Calculated properties

Calculations on Fe/Au(111) (single adatom) with r2SCAN+rVV10 yield a distance to the nearest Au atom (at its lowest site) of 2.51 Å, a height above the clean surface's outermost atom (at its lowest site) of 1.75 Å, a Bader charge (at its lowest site) of 0.67 e, a magnitude of its Hirshfeld spin moment (at its lowest site) of 3.51 μB and an energy in the hcp hollow less that in the fcc hollow of 0.047 eV.